SevenNet-l3i5 (machine-learned potential) gives Sc2TiSnN (scandium titanium tin nitride) (space group #123) a VRH shear modulus G of 62.84 GPa, a Hill Young's modulus EH of 157.4 GPa, a single-crystal elastic constant C11 of 206.2 GPa, a single-crystal elastic constant C12 of 40.62 GPa, a single-crystal elastic constant C13 of 56.43 GPa and a single-crystal elastic constant C33 of 238.8 GPa. OFR2 gives Lu_La (next to 10 Mg and 3 Pd) in intermetallic Mg4La2PtPd (space group #38) (1-in-6 replacement) a D(E) averaged from about 0.4 eV below to about 0.4 eV above EF of 0.570 states/eV per atom. MGGAC predicts that RuWO5 (ruthenium tungsten oxide) (space group #51) has a D(E) averaged from about 0.4 eV below to about 0.4 eV above EF of 0.192 states/eV per atom. DFT-LDA gives Cd_In (site 2 of 4) in ordered In0.75Ga0.25As (space group #38) (1-in-12 replacement) (remark: doubtful: it includes the strain energy of another functional's geometry) a ΔE_sub of 0.75 eV. MACE-MPA-0 (machine-learned potential) predicts that La3P2S (space group #164) has a single-crystal elastic constant C44 of 54.06 GPa, a polycrystalline Poisson's ratio ν (Hill average) of 0.251, a polycrystalline P-wave velocity of 5.033 km s⁻¹, an aggregate shear-wave velocity VS of 2.902 km s⁻¹ and an elastic Debye temperature θD of 319.7 K. HSE predicts that the ordered Rb0.6Li0.4I(010) surface (space group #71) (film thickness 9.1 Å) has a computed Eg^dir of 4.115 eV. r²SCAN predicts that S substituting for O (3-fold site) in a sheet of MnTeMoO6 (1 in 24) (remark: not the ground state; doubtful) has an electron affinity (EA) of 4.78 eV. PBEsol+D3(BJ) predicts that the (001) surface plane of Ba2PbF6 (barium lead fluoride) (space group #71) (film thickness 6.4 Å) has an electron affinity (EA) of 0.64 eV. HSE predicts that Cu substituting for Ni in Ti2NiB2 (space group P4/mbm) (1 in 8) (remark: doubtful: it includes the strain energy of another functional's geometry) has a ΔE_sub of 1.13 eV. r²SCAN predicts that S_N in Hf4BN2 (space group #63) (1-in-12 replacement) has a lattice constant a of 3.289 Å, a b lattice parameter of 10.63 Å, a unit-cell parameter c of 11.13 Å, an average of the 6 shortest interatomic distances from the doping site of 2.427 Å and a ΔV/V (per-atom volumes) of 2.159 %. DD-RSH-CAM gives W_Mo in cesium scandium molybdate (space group #164) (1-in-6 replacement) a computed widest DOS gap near the Fermi level EF of 7.540 eV and a computed HOMO-LUMO energy gap ΔEHL of 7.540 eV. r²SCAN predicts that Co_Y⁰ in Y2CoNiO6 (yttrium cobalt nickel oxide) (space group #148) (periodic cell with 40 atoms) has a mean outward relaxation of the nearest neighbours around the defect of -0.307 Å and a displacement d_max of the most displaced host atom of 0.315 Å.